First-principles data

When Zn2AuPt3 (P4/mmm) is calculated with r2SCAN, the Drude plasma frequency is 7.28 eV, the square root of the mean-square Fermi velocity is 9.99 ×10⁵ m/s, the resistivity–mean free path product (ρλ) is 9.62 ×10⁻¹⁶ Ω m², the lowest Drude plasma frequency is 7.19 eV, the maximum Drude plasma frequency is 7.45 eV and the product of bulk resistivity and mean free path (ρ0λ) along the optimal axis is 9.34 ×10⁻¹⁶ Ω m².